DFT results

Q: What does r2SCAN give for a neutral Al vacancy in Al4Sb3P in P-43m (32-atom cell) (remark: doubtful: the moment doesn't fit the electron count, so bands are partly filled on this k-mesh)?
A: The net spin magnetisation per cell is 1.817 Bohr magnetons and the largest single-site spin moment (m_max) is 0.154 Bohr magnetons.

Q: What does r2SCAN give for a neutral Pt-on-Pd antisite (site 1 of 2) in CrPtPd6 in P4/mmm, tetragonal (32 atoms per supercell) (remark: doubtful)?
A: The net spin magnetisation per cell is 7.624 Bohr magnetons.

Q: What does r2SCAN give for a Zn dopant on a Ni site in Rh3Ni in Pm-3m, cubic (site fraction 1/8) (remark: doubtful)?
A: The net spin magnetisation per cell is 17.71 Bohr magnetons.

Q: What does r2SCAN give for an In dopant on a Zn site in ordered Mg0.5Zn0.5S in P-4m2, tetragonal (site fraction 1/8)?
A: The net spin magnetisation per cell is 0.995 Bohr magnetons and the largest single-site spin moment (m_max) is 0.255 Bohr magnetons.

Task: estimate the r2SCAN result for a Rh dopant on a Ta site in cubic KTaO3 (site fraction 1/8).
Answer: net spin magnetisation per cell 2 Bohr magnetons and largest single-site spin moment (m_max) 0.968 Bohr magnetons

Q: What does LDA give for a neutral Al vacancy in a sheet of AlGeTe3 (40 atoms per supercell) (remark: doubtful: the moment doesn't fit the electron count, so bands are partly filled on this k-mesh)?
A: The net spin magnetisation per cell is 1.736 Bohr magnetons and the largest single-site spin moment (m_max) is 0.091 Bohr magnetons.

Task: estimate the LDA result for an Al dopant on a Fe site in PdFeCl4 in I-4, tetragonal (site fraction 1/4).
Answer: net spin magnetisation per cell 11 Bohr magnetons and largest single-site spin moment (m_max) 3.437 Bohr magnetons

Q: What does r2SCAN+rVV10 give for an Au dopant on a Ge site in Ge2N2O in Cmc21, orthorhombic (site fraction 1/12)?
A: The net spin magnetisation per cell is 1 Bohr magnetons and the largest single-site spin moment (m_max) is 0.272 Bohr magnetons.

Task: estimate the PBEsol result for a Pb dopant on a Sb site in RbLi2SbBr6 in R-3, rhombohedral (site fraction 1/4) (remark: doubtful: the moment doesn't fit the electron count, so bands are partly filled on this k-mesh).
Answer: net spin magnetisation per cell 0.762 Bohr magnetons and largest single-site spin moment (m_max) 0.115 Bohr magnetons

Q: What does PBEsol give for a neutral Zn vacancy in Y2ZnMnO6 in C2/m (40-atom cell)?
A: The net spin magnetisation per cell is 10 Bohr magnetons and the largest single-site spin moment (m_max) is 2.174 Bohr magnetons.

Task: estimate the LDA result for a Sn dopant on an In site (site 3 of 5) in ordered InP0.4Sb0.6 in Cm, monoclinic (site fraction 1/15) (remark: doubtful).
Answer: net spin magnetisation per cell 0.000 Bohr magnetons and largest single-site spin moment (m_max) 0.000 Bohr magnetons

Q: What does r2SCAN give for a Ru dopant on a vanadium site in scheelite-type YVO4 in I41/a, tetragonal (site fraction 1/4)?
A: The net spin magnetisation per cell is 1 Bohr magnetons and the largest single-site spin moment (m_max) is 0.513 Bohr magnetons.

Task: estimate the PBEsol result for a Sc dopant on a Mg site in Mg2SiO4 in Fd-3m, cubic (site fraction 1/8).
Answer: net spin magnetisation per cell 0.958 Bohr magnetons and largest single-site spin moment (m_max) 0.398 Bohr magnetons

Q: What does PBE0 give for a Re dopant on a Zn site in InGaZnO4 in R3m, rhombohedral (site fraction 1/4) (remark: doubtful)?
A: The net spin magnetisation per cell is 0.250 Bohr magnetons and the largest single-site spin moment (m_max) is 0.036 Bohr magnetons.

Q: What does BEEF-vdW give for a Co dopant on a Ni site in trirutile-type NiTa2O6 (site fraction 1/4) (remark: doubtful: the moment doesn't fit the electron count, so bands are partly filled on this k-mesh)?
A: The net spin magnetisation per cell is 7.16 Bohr magnetons and the largest single-site spin moment (m_max) is 1.576 Bohr magnetons.

Task: estimate the AM05 result for a Bi dopant on a Sn site in SnGaF5 in C2/c, monoclinic (site fraction 1/4).
Answer: net spin magnetisation per cell 1 Bohr magnetons and largest single-site spin moment (m_max) 0.501 Bohr magnetons